Simulation summary

compound	case	theory	remark	¹⁷O C_Q [MHz]
low-density amorphous InGaZnO$_4$ (5.53 g/cm³)	O atom (bonded to 1 In, 1 Ga and 1 Zn; 2.13 Å from the defect) at interstitial H (charge +1; as a hydroxyl; nearest metals Ga at 2.4 Å, Ga at 2.6 Å, Zn at 2.6 Å, Zn at 2.9 Å and Ga at 3.0 Å)	HSE06 on r²SCAN geometries	such values missed their lab check; a learned potential made the glass; the sign means little, as η is near 1	2.12